Computed values

LDA predicts that a (100) slab of Ga2O3 (about 12 Å thick) has a conduction band minimum below the vacuum level of 4.93 eV.
MACE-MPA-0 (machine-learned potential) predicts that MoSi4W in Cmmm has a VRH shear modulus G of 188.0 GPa and a Young's modulus (Voigt–Reuss–Hill average) of 459.9 GPa.
revPBE predicts that a Zr-on-Hf substitution in C15 HfZn2 (1 in 8) has an electronic DOS in a window of about ±0.4 eV centered on the Fermi energy of 0.908 states/eV per atom.
SevenNet-l3i5 (machine-learned potential) predicts that Ti2MnCo in P4/mmm has an elastic tensor component C44 of 53.39 GPa, an isotropic Poisson ratio (VRH) of 0.382, a longitudinal sound speed in the polycrystalline material of 6.486 km s⁻¹, a polycrystalline shear wave velocity of 2.834 km s⁻¹ and a Debye temperature from elastic constants of 403.5 K.
GGA-PBE predicts that the (100) surface of MnP-type NiSi in Pnma (10.3 Å film) has an electronic DOS in a window of about ±0.2 eV centered on the Fermi energy of 0.401 states/eV per atom.
PBE+D3 predicts that a (11-20)-oriented surface of AlZn in R-3m (8.6 Å film) (remark: doubtful: the k-mesh, or the interpolation on it, may be too coarse) has an electronic DOS in a window of about ±0.2 eV centered on the Fermi energy of 0.340 states/eV per atom.
r²SCAN predicts that a neutral Nb vacancy in VNbC2 in R-3m (28-atom cell) has an electronic DOS in a window of about ±0.4 eV centered on the Fermi energy of 0.370 states/eV per atom.
r²SCAN predicts that a (10-10)-oriented surface of N6Nb5Ta in P-62m (13.3 Å film) has an electronic DOS in a window of about ±0.2 eV centered on the Fermi energy of 0.375 states/eV per atom.
GGA-PBE gives a (10-10)-oriented surface of Bi2Li3Y in P-3m1 (16.1 Å film) a work function Φ of 3.59 eV.
r²SCAN predicts that the (110) surface of Ru2Cu3Al5 in C2/m (15.9 Å film) has an electronic DOS in a window of about ±0.2 eV centered on the Fermi energy of 0.378 states/eV per atom.
GGA-PBE gives a (0001) slab of Co (about 10 Å thick, with Cu for the outermost Co) a work function Φ of 4.96 eV.
GGA-PBEsol predicts that a Mn-on-Bi substitution in a sheet of BiSbTe3 (1 in 4) has a substitutional energy of 0.81 eV.